Within DFT (PBEsol), Rb3ReO4 (Imm2) (+2.4% [001] uniaxial strain) (remark: doubtful) is found to have an extinction coefficient at 193 nm of 0.671.
Within r2SCAN meta-GGA, Au ((111) biaxial strain, ε = -0.75%) is found to have an extinction coefficient at 193 nm of 1.291.